{"compound": "Rh(PF3) adsorbed on the Al/Rh termination of RhAl(110)", "method": "rev-vdW-DF2", "net Bader charge on the adsorbate [e]": -0.96, "work function change on adsorption (one adsorbate per 1.01 nm²) [eV]": 0.25, "highest harmonic wavenumber of the adsorbate [cm-1]": 797}
{"compound": "CH3CCHC(CH2)O on Mo(321)", "method": "rev-vdW-DF2", "net Bader charge on the adsorbate [e]": -1.75, "work function change on adsorption (one adsorbate per 1.11 nm²) [eV]": -0.37, "highest harmonic wavenumber of the adsorbate [cm-1]": 3026}
{"compound": "N2H4 adsorbed on Ru(0001) precovered with 5.9 O per nm²", "system": "1.02 nm² cell", "method": "rev-vdW-DF2", "net Bader charge on the adsorbate [e]": 0.25, "work function change on adsorption [eV]": -0.53, "highest harmonic wavenumber of the adsorbate [cm-1]": 3392}
{"compound": "CHF2 adsorbed on Ir(211)", "method": "rev-vdW-DF2", "net Bader charge on the adsorbate [e]": -0.26, "work function change on adsorption (one adsorbate per 1.09 nm²) [eV]": 0.10, "highest harmonic wavenumber of the adsorbate [cm-1]": 2952}
{"compound": "[AlMe2(OiPr)]2 adsorbed on α-cristobalite SiO2(101) with 4.9 single silanols per nm²", "system": "coverage 0.61 per nm², intact", "method": "r²SCAN+rVV10", "net Bader charge on the adsorbate [e]": 0.07, "vacuum level shift on adsorption [eV]": -0.31}
{"compound": "HF on clean C54-TiSi2(001)", "system": "undissociated, 0.64 molecules/nm²", "method": "r²SCAN+rVV10", "remark": "the thin slab distorts; the surface is metastable, as it has a lower form", "net Bader charge on the adsorbate [e]": -0.13, "work function change on adsorption [eV]": 0.04}
{"compound": "adsorbed cyclo-CCCH2CHCHCHCH2CH on the (211) surface of rhodium", "method": "rev-vdW-DF2", "net Bader charge on the adsorbate [e]": -0.39, "work function change on adsorption (one adsorbate per 1.07 nm²) [eV]": -0.84, "highest harmonic wavenumber of the adsorbate [cm-1]": 3027}
{"compound": "octafluorocyclobutane adsorbed on Si(111), with one H on each top Si atom", "system": "coverage 0.87 per nm², intact", "method": "r²SCAN+rVV10", "net Bader charge on the adsorbate [e]": -0.04, "vacuum level shift on adsorption [eV]": -0.02}
{"compound": "CH2NC adsorbed on the Al/Ir termination of IrAl(110)", "method": "rev-vdW-DF2", "net Bader charge on the adsorbate [e]": -0.52, "work function change on adsorption (one adsorbate per 1.02 nm²) [eV]": -0.25, "highest harmonic wavenumber of the adsorbate [cm-1]": 3014}
{"compound": "W(CO)6 adsorbed at the fluorinated (0001) face of α-Al2O3, 15.3 bridging F per square nanometre", "system": "undissociated, 0.73 molecules/nm²", "method": "r²SCAN+rVV10", "net Bader charge on the adsorbate [e]": 0.01, "vacuum level shift on adsorption [eV]": -0.08}
{"compound": "Mo(CO)6 adsorbed on fluorinated monoclinic HfO2(-111), with 18.3 F per nm²", "system": "coverage 0.76 per nm², intact", "method": "r²SCAN+rVV10", "remark": "the surface is metastable, as it has a lower form; a bond of the surface opens", "net Bader charge on the adsorbate [e]": 0.06, "vacuum level shift on adsorption [eV]": -0.54}
{"compound": "cyclo[CH(Si)CHCHCHCH] adsorbate on IrSi(011) with Si termination (axes b < a < c)", "method": "rev-vdW-DF2", "net Bader charge on the adsorbate [e]": -0.36, "work function change on adsorption (one adsorbate per 1.57 nm²) [eV]": -0.34, "highest harmonic wavenumber of the adsorbate [cm-1]": 3104}
{"compound": "CH3F on H-terminated Si0.5Ge0.5(100)-(2×1), with one H per dimer atom", "system": "undissociated, 0.82 molecules/nm²", "method": "r²SCAN+rVV10", "remark": "one random arrangement of the alloy", "net Bader charge on the adsorbate [e]": -0.03, "vacuum level shift on adsorption [eV]": -0.42}
{"compound": "Pt(cyclo[C(CH2)CHCHCHCH])(CH3)3 adsorbed on Si-terminated PtSi(011) (axes b < a < c)", "method": "rev-vdW-DF2", "remark": "a pose with a barely broken bond is lower; some starts fell apart, so it may be short-lived", "net Bader charge on the adsorbate [e]": -0.56, "work function change on adsorption (one adsorbate per 1.58 nm²) [eV]": -1.04, "highest harmonic wavenumber of the adsorbate [cm-1]": 3135}
{"compound": "CN adsorbed on the NiSi (010) facet terminated by nickel and silicon (b axis shortest, c axis longest)", "method": "rev-vdW-DF2", "net Bader charge on the adsorbate [e]": -0.95, "work function change on adsorption (one adsorbate per 1.16 nm²) [eV]": 0.09, "highest harmonic wavenumber of the adsorbate [cm-1]": 1795}
{"compound": "atomic Cl adsorbed on Co(0001), with a full layer of H in fcc hollows", "system": "coverage 1.19 per nm²", "method": "r²SCAN+rVV10", "net Bader charge on the adsorbate [e]": -0.54, "work function change on adsorption [eV]": 0.22, "magnitude of the adsorbate's Hirshfeld spin moment [μB]": 0.14}
{"compound": "CHCC adsorbed on the Si/Ti termination of Ti5Si3(0001)", "method": "rev-vdW-DF2", "remark": "the program warned about an electronic state", "net Bader charge on the adsorbate [e]": -2.72, "work function change on adsorption (one adsorbate per 1.44 nm²) [eV]": -0.02, "highest harmonic wavenumber of the adsorbate [cm-1]": 3008}
{"compound": "SiH2(ads) on the mixed Mo–Si termination of tetragonal MoSi2(110)", "method": "rev-vdW-DF2", "net Bader charge on the adsorbate [e]": -0.37, "work function change on adsorption (one adsorbate per 1.25 nm²) [eV]": -0.03, "highest harmonic wavenumber of the adsorbate [cm-1]": 2135}
{"compound": "SiCl(CH3)2 on W(110)", "method": "rev-vdW-DF2", "remark": "some starts fell apart, so it may be short-lived", "net Bader charge on the adsorbate [e]": -0.38, "work function change on adsorption (one adsorbate per 1.14 nm²) [eV]": -0.59, "highest harmonic wavenumber of the adsorbate [cm-1]": 3036}
{"compound": "SiH2Cl2 adsorbed on bare β-Si3N4(0001)", "system": "coverage 0.67 per nm², intact", "method": "r²SCAN+rVV10", "remark": "partly dissociated, with a bond stretched by over 18%; the surface is metastable, as it has a lower form; at best metastable, as a reacted form is lower in r2SCAN+rVV10", "net Bader charge on the adsorbate [e]": 0.02, "vacuum level shift on adsorption [eV]": -0.36}
{"compound": "H2S adsorbed on amorphous InGaZnO4 with 6.9 OH per nm²", "system": "coverage 0.86 per nm², intact", "method": "r²SCAN+rVV10", "remark": "one small patch, and a learned potential made the glass; the surface is metastable, as it has a lower form; at best metastable, as a reacted form is lower in r2SCAN+rVV10", "net Bader charge on the adsorbate [e]": 0.01, "vacuum level shift on adsorption [eV]": 0.13}
{"compound": "SiBr2N(CH3)2 adsorbed on Si-terminated TiSi(210) (axes b < c < a)", "method": "rev-vdW-DF2", "remark": "some starts fell apart, so it may be short-lived", "net Bader charge on the adsorbate [e]": -0.70, "work function change on adsorption (one adsorbate per 0.97 nm²) [eV]": -0.30, "highest harmonic wavenumber of the adsorbate [cm-1]": 3036}
{"compound": "SiH2Cl2 on clean GaAs(110)", "system": "undissociated, 0.74 molecules/nm²", "method": "r²SCAN+rVV10", "remark": "at best metastable, as a reacted form is lower in r2SCAN+rVV10", "net Bader charge on the adsorbate [e]": -0.03, "vacuum level shift on adsorption [eV]": -0.14}
{"compound": "SiHCl3/wz-ZnO(10-10), hydroxylated (terminal OH: 3.0 nm⁻², bridging OH: 3.0 nm⁻², H2O: 3.0 nm⁻²)", "system": "undissociated, 0.75 molecules/nm²", "method": "r²SCAN+rVV10", "remark": "at best metastable, as a reacted form is lower in r2SCAN+rVV10; a bond of the surface opens", "net Bader charge on the adsorbate [e]": 0.09, "vacuum level shift on adsorption [eV]": 0.94}